Calculated properties

1. OH⁻-induced Si-H bond rupture in the Si(CH3)3-H cluster of hydrogen-rich SiC or SiCO in water, 3 additional explicit water molecules, 1 M etchant, associative mechanism: DLPNO-CCSD(T)/CBS//B3LYP-D4 plus ωB97M-V/SMD solvation (remark: this method missed its lab check; in ωB97M-V/SMD it lies below a neighboring minimum, so is no barrier from that side) ΔG‡ for H transfer via TS3 measured from the separated reactants at 25 °C 37.6 kJ mol⁻¹
2. Zn–S bond oxidation in Zn(OH)(H2O)2-SH (ZnS cluster model) by aqueous Br2, multistep oxidation in 1 M etchant with 3 extra explicit solvent waters: ωB97M-V/SMD//B3LYP-D4 (remark: this method missed its lab check; the vibrations don't confirm a saddle; includes the metal's uptake of water; the metal may hold too few waters) Gibbs free energy of TS3 (Zn-Br bond formation) relative to the separated reactants at 25 °C -134.6 kJ mol⁻¹
3. HF2⁻ attack on a Ge(OH)3-OGe(OH)3 cluster representing GeO2 with Ge–O bond rupture in aqueous medium, 6 additional explicit water molecules, 1 M etchant, associative mechanism: ωB97M-V/SMD//B3LYP-D4 (remark: this method missed its lab check; in ωB97M-V/SMD it lies below a neighboring minimum, so is no barrier from that side; the vibrations don't confirm a saddle) relative Gibbs energy of TS3 (Ge-O scission, 25 °C, separated reactants = 0) 11.4 kJ mol⁻¹
4. Si–O scission in Si(OH)F2-OH by HF2⁻(aq), 3 additional explicit water molecules, 1 M etchant, associative mechanism: ωB97M-V/SMD//B3LYP-D4 (remark: this method missed its lab check) relative Gibbs energy of TS3 (Si-O scission, 25 °C, separated reactants = 0) 20.6 kJ mol⁻¹, Gibbs free energy of the product complex relative to the separated reactants at 25 °C -24.7 kJ mol⁻¹
5. Si–N bond cleavage in the silicon nitride cluster model Si(NH2)3-NHSiH3 by HF with H3PO4 in aqueous solution, 3 additional explicit water molecules, 1 M preassociated etchant, associative pathway: PBE0-D3(BJ)/SMD//B3LYP-D4 (remark: this method missed its lab check) G(TS3) − ΣG(isolated reactants) for Si–O bond making with H transfer at 25 °C -45.8 kJ mol⁻¹, G(INT3, adduct) − G(separated reactants) at 25 °C -126.1 kJ mol⁻¹, ΔG(TS4) vs. separated reactants (H transfer, 25 °C) -114.5 kJ mol⁻¹
6. aqueous-phase attack of the OH⁻ ion that cleaves the Si–N bond of SiF3-NHSiH3 (a cluster representing silicon nitride), 4 additional explicit water molecules, 1 M etchant, associative mechanism: PBE0-D3(BJ)/SMD//B3LYP-D4 (remark: this method missed its lab check; in ωB97M-V/SMD it lies below a neighboring minimum, so is no barrier from that side) ΔG‡ for H transfer via TS3 measured from the separated reactants at 25 °C -26.1 kJ mol⁻¹, G(TS4) − G(separated reactants) for Si-N cleavage at 25 °C -33.7 kJ mol⁻¹
7. H3PO4 attack on a Ga(OH)2(H2O)-PH2 cluster representing GaP with Ga–P bond rupture in aqueous medium, 1 further explicit water, etchant at 1 M, pathway in which the metal is attacked first by the new group: PBE0-D3(BJ)/SMD//B3LYP-D4 (remark: this method missed its lab check; in ωB97M-V/SMD it lies below a neighboring minimum, so is no barrier from that side; includes the metal's uptake of water; the metal may hold too few waters) relative Gibbs energy of TS3 (Ga-P scission, 25 °C, separated reactants = 0) -26.8 kJ mol⁻¹
8. the aqueous cleavage of the Si-O bond of Si(OSiH3)2F-OSiH3 (a cluster model of SiO2) by H2SO4, 3 further explicit waters, etchant at 1 mol/L, its parts already together, associative path: PBE0-D3(BJ)/SMD//B3LYP-D4 (remark: this method missed its lab check) relative Gibbs energy of TS3 (Si-O scission, 25 °C, separated reactants = 0) 75.7 kJ mol⁻¹
9. hafnium silicate model compound Si(OH)3-OHf(OH)3 undergoing Si–O cleavage by H3PO4 in aqueous medium, 3 additional explicit water molecules, 1 M etchant, associative mechanism: r2SCAN-D4/SMD//B3LYP-D4 (remark: this method missed its lab check; in ωB97M-V/SMD it lies below a neighboring minimum, so is no barrier from that side; includes the metal's uptake of water; the metal may hold too few waters; forms with a further bridge, which can be much lower, were left out) ΔG‡ for H transfer via TS3 measured from the separated reactants at 25 °C -19.2 kJ mol⁻¹
10. Si-H cleavage, SiH(GeH3)2-H cluster for SiGe, OH⁻ with N(CH3)4⁺, aqueous, 3 additional explicit water molecules, 1 M preassociated etchant, associative pathway: PBE0-D3(BJ)/SMD//B3LYP-D4 (remark: this method missed its lab check; in ωB97M-V/SMD it lies below a neighboring minimum, so is no barrier from that side) ΔG‡ for H transfer via TS3 measured from the separated reactants at 25 °C 44.8 kJ mol⁻¹
11. wet-etch reaction in which aqueous HF2⁻ breaks the Si-Si bond of silicon modeled as a Si(SiH3)F2-SiH3 cluster, 1 further explicit water, etchant at 1 mol/L, associative path: ωB97M-V/SMD//B3LYP-D4 (remark: this method missed its lab check; in ωB97M-V/SMD it lies below a neighboring minimum, so is no barrier from that side; with so few waters the separated reactants lie too high, so the etchant seems too reactive) relative Gibbs energy of transition state 3 (Si-F formation and 2 H transfers, separated reactants = 0, 25 °C) 44.1 kJ mol⁻¹
12. Si-Si bond cleavage by aqueous HF in the Si(OH)3-Si(SiH3)(GeH3)2 cluster model of SiGe, 3 additional explicit water molecules, 1 M etchant, associative mechanism: PBE0-D3(BJ)/SMD//B3LYP-D4 (remark: this method missed its lab check; in ωB97M-V/SMD it lies below a neighboring minimum, so is no barrier from that side) ΔG‡ for H transfer via TS3 measured from the separated reactants at 25 °C 33.1 kJ mol⁻¹
13. aqueous-phase attack of the H2F3⁻ ion that cleaves the Si–N bond of Si(NHSiH3)2(NH2)-NHSiH3 (a cluster representing silicon nitride), 3 additional explicit water molecules, 1 M etchant, associative mechanism: r2SCAN-D4/SMD//B3LYP-D4 (remark: this method missed its lab check) relative Gibbs energy of TS3 (Si-N scission, 25 °C, separated reactants = 0) -11.6 kJ mol⁻¹, Gibbs free energy of the product complex relative to the separated reactants at 25 °C -85.3 kJ mol⁻¹
14. HCl attack on an In(OH)2(H2O)-SbH2 cluster representing InSb with In–Sb bond rupture in aqueous medium, 3 additional explicit water molecules, 1 M preassociated etchant, incoming ligand binds to the metal first: ωB97M-V/SMD//B3LYP-D4 (remark: this method missed its lab check; the vibrations don't confirm a saddle; includes the metal's uptake of water; the metal may hold too few waters) relative Gibbs energy of TS3 (In-Sb scission, 25 °C, separated reactants = 0) 1.8 kJ mol⁻¹
15. the aqueous cleavage of the In-O bond of InF2(H2O)-OIn(OH)2(H2O) (a cluster model of In2O3) by HF2⁻, 3 further explicit waters, etchant at 1 mol/L, a path on which the metal first binds the new group: ωB97M-V/SMD//B3LYP-D4 (remark: this method missed its lab check; in ωB97M-V/SMD it lies below a neighboring minimum, so is no barrier from that side; includes the metal's uptake of water; the metal may hold too few waters; forms with a further bridge, which can be much lower, were left out) G(TS3, 2 H transfers) − ΣG(isolated reactants) at 25 °C -62.2 kJ mol⁻¹
16. Si-H cleavage by OH⁻(aq) in SiH(SiH3)(OH)-H (cluster model for Si), 3 additional explicit water molecules, 1 M etchant, associative mechanism: r2SCAN-D4/SMD//B3LYP-D4 (remark: this method missed its lab check; in ωB97M-V/SMD it lies below a neighboring minimum, so is no barrier from that side) ΔG‡ for H transfer via TS3 measured from the separated reactants at 25 °C -4.3 kJ mol⁻¹
17. rupture of the B-O bond in the BSG cluster model B(OH)F-OSi(OH)3 by HF with HCl (aq), 3 additional explicit water molecules, 1 M preassociated etchant, associative pathway: LC-ωPBE-D3(BJ)/SMD//B3LYP-D4 (remark: this method missed its lab check; no saddle was found, so a constrained structure stands in for it) ΔG(isolated reactants → TS3) at 25 °C with B-O bond breaking and H transfer in TS3 28.0 kJ mol⁻¹
18. the aqueous cleavage of the Si-N bond of SiF3-N(CH3)2 (a cluster model of SiCN) by water, 3 further explicit waters, in pure water, associative path: PBE0-D3(BJ)/SMD//B3LYP-D4 (remark: this method missed its lab check; in ωB97M-V/SMD it lies below a neighboring minimum, so is no barrier from that side) G(TS3, 2 H transfers) − ΣG(isolated reactants) at 25 °C 19.2 kJ mol⁻¹
19. HF2⁻ attack on a Hf(OH)3-OHf(OH)3 cluster representing HfO2 with Hf–O bond rupture in aqueous medium, 2 additional explicit waters, etchant concentration 1 mol/L, via initial coordination of the entering group to the metal: ωB97M-V/SMD//B3LYP-D4 (remark: this method missed its lab check; includes the metal's uptake of water; the metal may hold too few waters; forms with a further bridge, which can be much lower, were left out) Gibbs free energy of TS3 (Hf-F bond formation) relative to the separated reactants at 25 °C -101.9 kJ mol⁻¹
20. the aqueous cleavage of the Si-N bond of Si(NH2)2(OH)-NHSiH3 (a cluster model of silicon nitride) by acid hydrolysis with H3O⁺, 6 further explicit waters, etchant at 1 mol/L, associative path: PBE0-D3(BJ)/SMD//B3LYP-D4 (remark: this method missed its lab check; in ωB97M-V/SMD it lies below a neighboring minimum, so is no barrier from that side) G(TS3, 2 H transfers) − ΣG(isolated reactants) at 25 °C -27.4 kJ mol⁻¹, free energy of TS4 (2 hydrogen transfers) relative to the isolated reactants at 25 °C -35.4 kJ mol⁻¹
21. HF2⁻ attack on a Sn(OH)-OSnOH cluster representing SnO with Sn–O bond rupture in aqueous medium, 3 additional explicit waters, etchant concentration 1 mol/L, via initial coordination of the entering group to the metal: ωB97M-V/SMD//B3LYP-D4 (remark: this method missed its lab check; no saddle was found, so a constrained structure stands in for it; includes the metal's uptake of water; the metal may hold too few waters; forms with a further bridge, which can be much lower, were left out) relative Gibbs energy of TS3 (Sn-O scission, 25 °C, separated reactants = 0) -86.0 kJ mol⁻¹